Q: What does HISS give for intermetallic Sc$_2$CoIn [P4/mmm, no. 123] (-1% biaxial strain in the (100) plane)?
A: The frequency of the lowest Γ-point optical mode (negative values denote imaginary frequencies) is 127.9 cm^-1.

Q: What does PET-OMAD-S (machine-learned potential) give for MgZnSn [P63/mmc]?
A: The frequency of the lowest Γ-point optical mode (negative values denote imaginary frequencies) is 65.19 cm^-1.

Q: What does DFT (r2SCAN) give for Ga$_4$NP$_2$As [Pm, no. 6]?
A: The frequency of the lowest Γ-point optical mode (negative values denote imaginary frequencies) is 72.35 cm^-1.

Task: estimate the DFT (PBEsol) result for tantalum ruthenium germanide (TaRu$_3$Ge$_2$) [P4/mmm, no. 123] (-1.6% uniaxial strain along [001]).
Answer: frequency of the lowest Γ-point optical mode (negative values denote imaginary frequencies) 88.04 cm^-1

Task: estimate the DFT (PBEsol) result for Mg2ZnCdTe4 [Pm].
Answer: frequency of the lowest Γ-point optical mode (negative values denote imaginary frequencies) 31.06 cm^-1, average electronic part of the relative permittivity 6.985 and static refractive index n(0) averaged over directions 2.643

Task: estimate the DFT (r2SCAN) result for Ga$_5$N$_3$As$_2$ [R3m, no. 160] (+2% biaxial strain in the (10-10) plane, other dimensions held).
Answer: frequency of the lowest Γ-point optical mode (negative values denote imaginary frequencies) 52.99 cm^-1

Task: estimate the rVV10 result for Hf$_2$TaSe$_4$Te$_2$ [P3m1, no. 156] (+0.5% uniaxial strain along [1-100]).
Answer: frequency of the lowest Γ-point optical mode (negative values denote imaginary frequencies) 17.90 cm^-1

Task: estimate the DFT (r2SCAN) result for indium aluminum antimonide (In$_7$AlSb$_8$) [F$\bar{4}$3m, no. 216].
Answer: frequency of the lowest Γ-point optical mode (negative values denote imaginary frequencies) 34.18 cm^-1, orientation-averaged phonon thermal conductivity at room temperature 11.57 W/(m·K) and mean phonon thermal conductivity κ$_{ph}$ at room temperature, excluding phonon-isotope scattering 11.64 W/(m·K)

Task: estimate the DFT (PBEsol) result for PtPdGeSi [Pmn2$_1$, no. 31].
Answer: frequency of the lowest Γ-point optical mode (negative values denote imaginary frequencies) 67.35 cm^-1, electron-phonon coupling strength λ 0.376 and average distance an electron travels between collisions at room temperature 8.084 nm

Task: estimate the HISS result for Heusler TiCu$_2$Al (+3% uniaxial strain along [110]).
Answer: frequency of the lowest Γ-point optical mode (negative values denote imaginary frequencies) 138.6 cm^-1

Task: estimate the DFT (PBEsol) result for nickel orthogermanate [Fd$\bar{3}$m, no. 227] (+2% biaxial strain in the (001) plane).
Answer: frequency of the lowest Γ-point optical mode (negative values denote imaginary frequencies) 147.4 cm^-1

Task: estimate the DFT (PBEsol) result for cesium strontium cadmium chloride (Cs$_2$SrCdCl$_6$) [Fm$\bar{3}$m, no. 225].
Answer: frequency of the lowest Γ-point optical mode (negative values denote imaginary frequencies) -34.76 cm^-1, average electronic part of the relative permittivity 2.975, static refractive index n(0) averaged over directions 1.725 and signed birefringence (n$_ε$ − n$_ω$) 0.000

Q: What does DFT (PBEsol) give for niobium molybdenum aluminum carbide (Nb$_2$MoAlC$_2$) [P6$_3$mc, no. 186]?
A: The frequency of the lowest Γ-point optical mode (negative values denote imaginary frequencies) is 63.41 cm^-1, the phonon-induced electrical resistivity parallel to the basal plane at room temperature is 43.26 uOhm cm, the c-axis electron-phonon resistivity at room temperature is 106.4 uOhm cm, the electron-phonon coupling strength λ is 0.506 and the average distance an electron travels between collisions at room temperature is 3.616 nm.

Q: What does GAM give for Hg$_4$ZnSe$_2$Te$_3$ [R3m, no. 160] (-1% biaxial strain in the (11-20) plane)?
A: The frequency of the lowest Γ-point optical mode (negative values denote imaginary frequencies) is 15.69 cm^-1.

Q: What does DFT (PBEsol) give for MoGeO2 [R-3m] (-3% uniaxial strain along [11-20], other dimensions held)?
A: The frequency of the lowest Γ-point optical mode (negative values denote imaginary frequencies) is 74.82 cm^-1.

Task: estimate the DFT (PBEsol) result for Ti$_2$Si$_3$C$_5$ [P3m1, no. 156] (on the lattice of W2Si3C5).
Answer: frequency of the lowest Γ-point optical mode (negative values denote imaginary frequencies) 38.51 cm^-1

Task: estimate the DFT (r2SCAN) result for Co2MnNiB2 [Fmm2] (+0.75% shear strain between [001] and [100]).
Answer: frequency of the lowest Γ-point optical mode (negative values denote imaginary frequencies) 144.1 cm^-1

Task: estimate the DFT (PBEsol) result for intermetallic CaMgIn [P4/nmm, no. 129].
Answer: frequency of the lowest Γ-point optical mode (negative values denote imaginary frequencies) 70.81 cm^-1

Task: estimate the hybrid DFT (HSE06) result for ZnCd$_2$S$_2$Se [P1, no. 1].
Answer: frequency of the lowest Γ-point optical mode (negative values denote imaginary frequencies) 23.19 cm^-1

Task: estimate the DFT (PBEsol) result for nickel monoaluminide [Cmcm, no. 63].
Answer: frequency of the lowest Γ-point optical mode (negative values denote imaginary frequencies) 67.32 cm^-1

Q: What does DFT (r2SCAN) give for La$_4$N$_2$S$_3$ [C2/c, no. 15] (+3% uniaxial strain along [010])?
A: The frequency of the lowest Γ-point optical mode (negative values denote imaginary frequencies) is 71.95 cm^-1, the average electronic part of the relative permittivity is 6.295 and the static refractive index n(0) averaged over directions is 2.509.

Task: estimate the DFT (PBEsol) result for SrPt4O8 [R-3m] (on the lattice of SrNi4O8).
Answer: frequency of the lowest Γ-point optical mode (negative values denote imaginary frequencies) -265.2 cm^-1

Q: What does MEAM (force field) give for D022 VNi$_3$ [I4/mmm, no. 139]?
A: The frequency of the lowest Γ-point optical mode (negative values denote imaginary frequencies) is 128.6 cm^-1.

Q: What does DFT (PBEsol) give for Ca2Au3Si [R-3m] (on the lattice of Ca2Pd3Si)?
A: The frequency of the lowest Γ-point optical mode (negative values denote imaginary frequencies) is 50.46 cm^-1.

Q: What does r²SCAN+D3(BJ) give for zirconium titanium tin sulfide (ZrTi$_2$SnS$_8$) [P2/m, no. 10] (-0.75% biaxial strain in the (001) plane)?
A: The frequency of the lowest Γ-point optical mode (negative values denote imaginary frequencies) is -58.12 cm^-1.

Q: What does DFT (PBEsol) give for Mo$_2$Si$_3$C$_5$ [R3m, no. 160] (-1% biaxial strain in the (0001) plane)?
A: The frequency of the lowest Γ-point optical mode (negative values denote imaginary frequencies) is 68.46 cm^-1.

Task: estimate the PET-OMat-S (machine-learned potential) result for VTiSiC$_3$ [P3m1, no. 156] (at 3 GPa).
Answer: frequency of the lowest Γ-point optical mode (negative values denote imaginary frequencies) 97.35 cm^-1

Q: What does rVV10 give for InSbTe$_3$ [R3m, no. 160] (+3% shear strain between [1-100] and [0001])?
A: The frequency of the lowest Γ-point optical mode (negative values denote imaginary frequencies) is 33.18 cm^-1.

Q: What does DFT (r2SCAN) give for strontium nickel silicide (SrNiSi) [P4/nmm, no. 129] (+1% biaxial strain in the (001) plane)?
A: The frequency of the lowest Γ-point optical mode (negative values denote imaginary frequencies) is 81.68 cm^-1.

Task: estimate the DFT (PBEsol) result for intermetallic Mg$_2$CuSn [F$\bar{4}$3m, no. 216].
Answer: frequency of the lowest Γ-point optical mode (negative values denote imaginary frequencies) 51.01 cm^-1

Q: What does DFT (PBEsol) give for Sn3ZnSe4 [Amm2] (on the lattice of Cd3ZnSe4)?
A: The frequency of the lowest Γ-point optical mode (negative values denote imaginary frequencies) is -66.99 cm^-1.

Q: What does rVV10 give for In3GaSe2S2 [R3m] (+1% biaxial strain in the (0001) plane)?
A: The frequency of the lowest Γ-point optical mode (negative values denote imaginary frequencies) is 21.10 cm^-1.